Computed values

With rev-vdW-DF2, we obtain for AuAl [Pnma] a near-Fermi-level density of states (DOS, window half-width ≈ 0.4 eV) of 0.241 states/eV per atom.
Calculations on Ti6Ge2Pt [P-62m] with MGGAC yield a near-Fermi-level density of states (DOS, window half-width ≈ 0.4 eV) of 0.903 states/eV per atom.
With rev-vdW-DF2, we obtain for a Se-for-Te substitution in La6IrTe2 [P31m] (1/6 substitution) a near-Fermi-level density of states (DOS, window half-width ≈ 0.4 eV) of 0.968 states/eV per atom.
With r2SCAN+SOC, we obtain for a neutral native As interstitial in Sr2Cu4GeAs3 [P-4m2] (supercell size: 30 atoms) a near-Fermi-level density of states (DOS, window half-width ≈ 0.4 eV) of 0.332 states/eV per atom.